Calculated properties

ωB97X-D3(BJ) predicts that the gas-phase insertion TS for SiCl(CH3)3 + SiHCl → CH3Si(CH3)2SiHCl2 (singlet path) has a length of the breaking Si–Cl bond of 2.36 Å, a Mayer bond order of the scissile silicon–chlorine bond of 0.58, a forming Si–Si bond length of 2.63 Å, a Mayer bond-order index for the developing Si-Si bond of 0.53, a distance between the Si and Cl atoms of the bond being made of 2.29 Å and a Mayer bond order of the developing silicon–chlorine bond of 0.69. ωB97X-D3(BJ) predicts that the reaction of SiHCl3 with CH3SH to form SiHCl2SCH3 and HCl in the gas phase has a R_Si–Cl (reacting bond in reactant 1) of 2.03 Å, a Si–Cl Mayer bond order in the first reactant (reacting bond) of 1.22, a Hirshfeld charge q_Si in reactant 1 of 0.35 e, a H–S interatomic distance for the bond undergoing reaction in the second reactant of 1.34 Å and a Mayer bond order of the reacting H-S bond in the second reactant of 0.98. B3LYP-D4/C-PCM gives the first transition state in the aqueous cleavage of the Si-Cl bond of Si(SiH3)3-Cl (a cluster model of silicon after a halogen's etch) by HF (3 further explicit waters, etchant at 1 mol/L, associative path; at this point: Si-F forms and H transfer) a d(Si–Cl) for the bond to the leaving group of 2.197 Å, an absolute value of the imaginary frequency of 112 cm-1, an internuclear distance of the nascent Si–F bond of 2.443 Å and an angle of the bond being formed to the leaving-group bond of 177 °. ωB97X-D3(BJ) predicts that the gas-phase insertion SiCl(CH3)3 + GeH2 → CH3Si(CH3)2GeH2Cl has a r(Si···Cl) in the product (cleaved bond) of 3.60 Å, a Si–Cl Mayer bond order in the product (broken bond) of 0.03, a newly formed Si–Ge bond distance in the product of 2.37 Å, a Mayer bond order of the product's new silicon–germanium bond of 0.90, a newly formed Ge–Cl bond distance in the product of 2.18 Å and a Mayer bond order of the product's new germanium–chlorine bond of 0.95.